DFT results

With LDA against the same mixture, we obtain for Li2PbBi (space group Fm-3m) (compare: mixture) an energy in LDA above the mixture of its competing phases of 26 meV per atom. With LDA against the same mixture, we obtain for Pd3ZnIn2 (space group P-3m1) (compare: mixture) an energy in LDA above the mixture of its competing phases of 30 meV per atom. Calculations on WCoB (space group Pnma) (compare: mixture) with LDA against the same mixture yield an energy in LDA above the mixture of its competing phases of -79 meV per atom. Calculations on AgAl (space group P2_13) (compare: mixture) with LDA against the same mixture yield an energy in LDA above the mixture of its competing phases of 2 meV per atom. With LDA against the same mixture, we obtain for LiAlS4 (space group P2_1/c) (compare: mixture) an energy in LDA above the mixture of its competing phases of 19 meV per atom. Calculations on HfMo8Ga (space group R-3m) (compare: mixture) with LDA against the same mixture yield an energy in LDA above the mixture of its competing phases of 63 meV per atom. With LDA against the same mixture, we obtain for Pd2Cu2Zn3Sn (space group R-3m) (compare: mixture) an energy in LDA above the mixture of its competing phases of 69 meV per atom. Calculations on Li8AlN (space group P3m1) (compare: mixture) with LDA against the same mixture yield an energy in LDA above the mixture of its competing phases of 39 meV per atom. Calculations on Zr3Cu3Sb4 (space group I-43d) (compare: mixture) with LDA against the same mixture yield an energy in LDA above the mixture of its competing phases of 183 meV per atom. With LDA against the same mixture, we obtain for LiIn3Bi (space group P4mm) (compare: mixture) an energy in LDA above the mixture of its competing phases of -16 meV per atom. With LDA against the same mixture, we obtain for TbMgNiH4 (space group P2_13) (compare: mixture) an energy in LDA above the mixture of its competing phases of 67 meV per atom. With LDA against the same mixture, we obtain for LiCo2Ge (space group Fm-3m) (compare: mixture) an energy in LDA above the mixture of its competing phases of -30 meV per atom. Calculations on LiPtGa2 (space group Fm-3m) (compare: mixture) with LDA against the same mixture yield an energy in LDA above the mixture of its competing phases of -2 meV per atom. With LDA against the same mixture, we obtain for Ni3In2Se2 shandite (compare: mixture) an energy in LDA above the mixture of its competing phases of -94 meV per atom.